{"formula": "Tl2SnClF5", "sg": "I4mm, No. 107", "xc": "r2SCAN+rVV10", "hole mass (in the ab plane) [m_e]": 1.0, "hole mass (along c) [m_e]": 16}
{"formula": "CoAgZn2", "sg": "P4/mmm, No. 123", "xc": "r2SCAN", "field gradient Vzz (Zn) [×10²¹ V/m²]": 0.80, "field gradient's asymmetry (Zn)": 0.00, "quadrupole coupling size (Zn) [MHz]": 2.36, "highest NQR line (Zn) [MHz]": 0.709}
{"formula": "Ir2Ge3", "sg": "R-3c", "xc": "r2SCAN", "resistivity times mean free path along worst axis [×10⁻¹⁶ Ω m²]": 22.4}
{"formula": "SrIrO3", "sg": "R-3c", "xc": "HSE06", "calculated least direct gap [eV]": 0.60}
{"formula": "Ba5SnS6", "sg": "C2/m, No. 12", "xc": "r2SCAN+rVV10", "elastic constant (C11) [GPa]": 80.9, "elastic constant (C12) [GPa]": 27.1, "elastic constant (C13) [GPa]": 36.9, "elastic constant (C22) [GPa]": 80.3, "elastic constant (C23) [GPa]": 36.9, "elastic constant (C33) [GPa]": 71.3}
{"formula": "C10H16Cl5Cu3N4Se2", "sg": "C2/c, No. 15", "xc": "r2SCAN+rVV10", "electron mass (at 14° from the normal to the bc plane) [m_e]": 0.30, "electron mass (at 14° from c) [m_e]": 28}
{"formula": "AuAsSe", "sg": "P1, No. 1", "xc": "r2SCAN", "mean Bader charge (Au) [e]": -0.10, "mean Bader charge (As) [e]": 0.34, "mean Bader charge (Se) [e]": -0.24}
{"formula": "Sr3Au3In8", "sg": "C2/m", "xc": "r2SCAN", "shear modulus [GPa]": 24.2, "Young's modulus [GPa]": 63.1, "Poisson ratio": 0.31, "density [g/cm³]": 8.24, "hydrostatic bulk modulus [GPa]": 53.7, "universal anisotropy index": 0.99}
{"formula": "Y2CuB2", "sg": "Cmmm, No. 65", "xc": "r2SCAN", "mean Bader charge (Y) [e]": 1.59, "mean Bader charge (Cu) [e]": -1.21, "mean Bader charge (B) [e]": -0.98}
{"formula": "LuNiAl2", "sg": "Cmcm", "xc": "r2SCAN", "interband ε2 (0.5 eV)": 37, "interband ε2 (0.75 eV)": 29, "interband ε2 (1 eV)": 16, "interband ε2 (1.25 eV)": 25, "interband ε2 (1.5 eV)": 36, "interband ε2 (2 eV)": 21}
{"formula": "Sr2AuZn4Ge3", "sg": "P-4m2", "xc": "r2SCAN", "unscreened plasma energy of free electrons [eV]": 4.45, "least unscreened plasma energy over polarisations [eV]": 2.77, "lowest plasmon [eV]": 12.79, "sunlight absorbed by an opaque piece [%]": 45, "daylight through a 10 nm film [%]": 24, "width of hyperbolic range [eV]": 0.00}
{"formula": "ordered Ba1.5Sr1.5Zn2", "sg": "Amm2, No. 38", "xc": "r2SCAN", "formation energy [eV per atom]": -0.11}